Q: What does PBEsol with spin–orbit coupling give for Bi₃Se₄ (#166)?
A: The temperature coefficient of resistance (TCR) at 300 K is 0.34 % per K, the electrical resistivity at 77 K is 19 μΩ-cm, the 8 nm wire resistivity at 300 K along the best of three axes is 100 μΩ-cm, the current-weighted electron mean free path at 300 K is 3.6 nm, the Drude lifetime τD at T = 300 K is 5.9 fs and the electronic part of the thermal conductivity at 300 K derived from the electrical resistivity via the W–F law is 8.2 W/m-K.

Q: What does r2SCAN give for TiNb₂B₂ (#127)?
A: The temperature coefficient of resistance (TCR) at 300 K is 0.42 % per K, the electrical resistivity at 77 K is 1.7 μΩ-cm, the 8 nm wire resistivity at 300 K along the best of three axes is 31 μΩ-cm, the current-weighted electron mean free path at 300 K is 5.4 nm, the Drude lifetime τD at T = 300 K is 11 fs and the electronic part of the thermal conductivity at 300 K derived from the electrical resistivity via the W–F law is 33 W/m-K.

Q: What does r2SCAN give for LaY2Ni4Al2 (C2/m)?
A: The temperature coefficient of resistance (TCR) at 300 K is 0.36 % per K, the electrical resistivity at 77 K is 8.2 μΩ-cm, the 8 nm wire resistivity at 300 K along the best of three axes is 37 μΩ-cm, the current-weighted electron mean free path at 300 K is 4.3 nm, the Drude lifetime τD at T = 300 K is 11 fs and the electronic part of the thermal conductivity at 300 K derived from the electrical resistivity via the W–F law is 15 W/m-K.

Q: What does r2SCAN give for V₅SiB₂ (#140)?
A: The temperature coefficient of resistance (TCR) at 300 K is 0.45 % per K, the electrical resistivity at 77 K is 1.2 μΩ-cm, the 8 nm wire resistivity at 300 K along the best of three axes is 39 μΩ-cm, the current-weighted electron mean free path at 300 K is 7.9 nm, the Drude lifetime τD at T = 300 K is 22 fs and the electronic part of the thermal conductivity at 300 K derived from the electrical resistivity via the W–F law is 32 W/m-K.

Q: What does PBEsol with spin–orbit coupling give for Pd₆Sn₂As (#189)?
A: The temperature coefficient of resistance (TCR) at 300 K is 0.34 % per K, the electrical resistivity at 77 K is 3.8 μΩ-cm, the 8 nm wire resistivity at 300 K along the best of three axes is 45 μΩ-cm, the current-weighted electron mean free path at 300 K is 15 nm, the Drude lifetime τD at T = 300 K is 18 fs and the electronic part of the thermal conductivity at 300 K derived from the electrical resistivity via the W–F law is 41 W/m-K.

Task: estimate the r2SCAN result for Al₈Si (#139).
Answer: temperature coefficient of resistance (TCR) at 300 K 0.39 % per K, electrical resistivity at 77 K 0.48 μΩ-cm, 8 nm wire resistivity at 300 K along the best of three axes 12 μΩ-cm, current-weighted electron mean free path at 300 K 15 nm, Drude lifetime τD at T = 300 K 9.5 fs and electronic part of the thermal conductivity at 300 K derived from the electrical resistivity via the W–F law 170 W/m-K

Task: estimate the r2SCAN result for Sc2Ga2Te (R-3m).
Answer: temperature coefficient of resistance (TCR) at 300 K 0.37 % per K, electrical resistivity at 77 K 3.2 μΩ-cm, 8 nm wire resistivity at 300 K along the best of three axes 80 μΩ-cm, current-weighted electron mean free path at 300 K 21 nm, Drude lifetime τD at T = 300 K 36 fs and electronic part of the thermal conductivity at 300 K derived from the electrical resistivity via the W–F law 31 W/m-K

Task: estimate the PBEsol with spin–orbit coupling result for Hf6GaBi2 (P-62m).
Answer: temperature coefficient of resistance (TCR) at 300 K 0.35 % per K, electrical resistivity at 77 K 10 μΩ-cm, 8 nm wire resistivity at 300 K along the best of three axes 35 μΩ-cm, current-weighted electron mean free path at 300 K 8.3 nm, Drude lifetime τD at T = 300 K 25 fs and electronic part of the thermal conductivity at 300 K derived from the electrical resistivity via the W–F law 14 W/m-K

Q: What does r2SCAN give for Sc6As5S (C2/m)?
A: The temperature coefficient of resistance (TCR) at 300 K is 0.39 % per K, the electrical resistivity at 77 K is 1.5 μΩ-cm, the 8 nm wire resistivity at 300 K along the best of three axes is 54 μΩ-cm, the current-weighted electron mean free path at 300 K is 19 nm, the Drude lifetime τD at T = 300 K is 26 fs and the electronic part of the thermal conductivity at 300 K derived from the electrical resistivity via the W–F law is 45 W/m-K.

Q: What does PBEsol with spin–orbit coupling give for Y3SiTe2 (Immm)?
A: The temperature coefficient of resistance (TCR) at 300 K is 0.36 % per K, the electrical resistivity at 77 K is 3.9 μΩ-cm, the 8 nm wire resistivity at 300 K along the best of three axes is 34 μΩ-cm, the current-weighted electron mean free path at 300 K is 10 nm, the Drude lifetime τD at T = 300 K is 15 fs and the electronic part of the thermal conductivity at 300 K derived from the electrical resistivity via the W–F law is 31 W/m-K.

Task: estimate the r2SCAN result for B2 ScRu (#221).
Answer: temperature coefficient of resistance (TCR) at 300 K 0.37 % per K, electrical resistivity at 77 K 0.97 μΩ-cm, 8 nm wire resistivity at 300 K along the best of three axes 12 μΩ-cm, current-weighted electron mean free path at 300 K 11 nm, Drude lifetime τD at T = 300 K 13 fs and electronic part of the thermal conductivity at 300 K derived from the electrical resistivity via the W–F law 110 W/m-K

Q: What does r2SCAN give for beta1-NiZn?
A: The temperature coefficient of resistance (TCR) at 300 K is 0.36 % per K, the electrical resistivity at 77 K is 0.59 μΩ-cm, the 8 nm wire resistivity at 300 K along the best of three axes is 11 μΩ-cm, the current-weighted electron mean free path at 300 K is 28 nm, the Drude lifetime τD at T = 300 K is 31 fs and the electronic part of the thermal conductivity at 300 K derived from the electrical resistivity via the W–F law is 190 W/m-K.

Q: What does r2SCAN give for PrPtSn (#62)?
A: The temperature coefficient of resistance (TCR) at 300 K is 0.34 % per K, the electrical resistivity at 77 K is 11 μΩ-cm, the 8 nm wire resistivity at 300 K along the best of three axes is 46 μΩ-cm, the current-weighted electron mean free path at 300 K is 4.5 nm, the Drude lifetime τD at T = 300 K is 7.9 fs and the electronic part of the thermal conductivity at 300 K derived from the electrical resistivity via the W–F law is 14 W/m-K.

Q: What does r2SCAN give for W (tungsten) (#223)?
A: The temperature coefficient of resistance (TCR) at 300 K is 0.37 % per K, the electrical resistivity at 77 K is 1.8 μΩ-cm, the current-weighted electron mean free path at 300 K is 14 nm, the Drude lifetime τD at T = 300 K is 19 fs, the electronic part of the thermal conductivity at 300 K derived from the electrical resistivity via the W–F law is 58 W/m-K and the plasma frequency is 4.4 eV.
Measurements on W (Im-3m) find a plasma energy of 6.4 eV.

Task: estimate the r2SCAN result for TiAl3-type NbGa₃.
Answer: temperature coefficient of resistance (TCR) at 300 K 0.38 % per K, electrical resistivity at 77 K 3.1 μΩ-cm, 8 nm wire resistivity at 300 K along the best of three axes 65 μΩ-cm, current-weighted electron mean free path at 300 K 28 nm, Drude lifetime τD at T = 300 K 43 fs and electronic part of the thermal conductivity at 300 K derived from the electrical resistivity via the W–F law 29 W/m-K

Task: estimate the r2SCAN result for δ′-NbN (P63/mmc).
Answer: temperature coefficient of resistance (TCR) at 300 K 0.46 % per K, electrical resistivity at 77 K 1.2 μΩ-cm, 8 nm wire resistivity at 300 K along the best of three axes 31 μΩ-cm, current-weighted electron mean free path at 300 K 16 nm, Drude lifetime τD at T = 300 K 29 fs and electronic part of the thermal conductivity at 300 K derived from the electrical resistivity via the W–F law 41 W/m-K

Q: What does r2SCAN give for Y₃Pd₂AgIn₃ (#189)?
A: The temperature coefficient of resistance (TCR) at 300 K is 0.35 % per K, the electrical resistivity at 77 K is 7.0 μΩ-cm, the 8 nm wire resistivity at 300 K along the best of three axes is 26 μΩ-cm, the current-weighted electron mean free path at 300 K is 6.3 nm, the Drude lifetime τD at T = 300 K is 10 fs and the electronic part of the thermal conductivity at 300 K derived from the electrical resistivity via the W–F law is 21 W/m-K.

Q: What does PBEsol with spin–orbit coupling give for Sc₃Sb₂Te (#71)?
A: The temperature coefficient of resistance (TCR) at 300 K is 0.37 % per K, the electrical resistivity at 77 K is 3.0 μΩ-cm, the 8 nm wire resistivity at 300 K along the best of three axes is 33 μΩ-cm, the current-weighted electron mean free path at 300 K is 10 nm, the Drude lifetime τD at T = 300 K is 17 fs and the electronic part of the thermal conductivity at 300 K derived from the electrical resistivity via the W–F law is 36 W/m-K.

Task: estimate the r2SCAN result for NbPd8 (I4/mmm).
Answer: temperature coefficient of resistance (TCR) at 300 K 0.36 % per K, electrical resistivity at 77 K 1.4 μΩ-cm, 8 nm wire resistivity at 300 K along the best of three axes 20 μΩ-cm, current-weighted electron mean free path at 300 K 16 nm, Drude lifetime τD at T = 300 K 24 fs and electronic part of the thermal conductivity at 300 K derived from the electrical resistivity via the W–F law 86 W/m-K

Q: What does r2SCAN give for Ni₂Zn₁₁ (#217)?
A: The temperature coefficient of resistance (TCR) at 300 K is 0.35 % per K, the electrical resistivity at 77 K is 1.6 μΩ-cm, the 8 nm wire resistivity at 300 K along the best of three axes is 53 μΩ-cm, the current-weighted electron mean free path at 300 K is 30 nm, the Drude lifetime τD at T = 300 K is 26 fs and the electronic part of the thermal conductivity at 300 K derived from the electrical resistivity via the W–F law is 83 W/m-K.

Q: What does PBEsol with spin–orbit coupling give for Sc₆Te₂S (#12)?
A: The temperature coefficient of resistance (TCR) at 300 K is 0.37 % per K, the electrical resistivity at 77 K is 11 μΩ-cm, the 8 nm wire resistivity at 300 K along the best of three axes is 58 μΩ-cm, the current-weighted electron mean free path at 300 K is 3.9 nm, the Drude lifetime τD at T = 300 K is 14 fs and the electronic part of the thermal conductivity at 300 K derived from the electrical resistivity via the W–F law is 10 W/m-K.

Task: estimate the r2SCAN result for TiSi (titanium monosilicide) (#63).
Answer: temperature coefficient of resistance (TCR) at 300 K 0.42 % per K, electrical resistivity at 77 K 1.3 μΩ-cm, 8 nm wire resistivity at 300 K along the best of three axes 37 μΩ-cm, current-weighted electron mean free path at 300 K 15 nm, Drude lifetime τD at T = 300 K 31 fs and electronic part of the thermal conductivity at 300 K derived from the electrical resistivity via the W–F law 43 W/m-K

Task: estimate the PBEsol with spin–orbit coupling result for BaTaS₃ (#194).
Answer: temperature coefficient of resistance (TCR) at 300 K 0.36 % per K, electrical resistivity at 77 K 19 μΩ-cm, 8 nm wire resistivity at 300 K along the best of three axes 80 μΩ-cm, current-weighted electron mean free path at 300 K 3.9 nm, Drude lifetime τD at T = 300 K 7.3 fs and electronic part of the thermal conductivity at 300 K derived from the electrical resistivity via the W–F law 6.7 W/m-K

Q: What does PBEsol with spin–orbit coupling give for alpha-tungsten disilicide?
A: The temperature coefficient of resistance (TCR) at 300 K is 0.41 % per K, the electrical resistivity at 77 K is 1.1 μΩ-cm, the 8 nm wire resistivity at 300 K along the best of three axes is 25 μΩ-cm, the current-weighted electron mean free path at 300 K is 45 nm, the Drude lifetime τD at T = 300 K is 60 fs and the electronic part of the thermal conductivity at 300 K derived from the electrical resistivity via the W–F law is 66 W/m-K.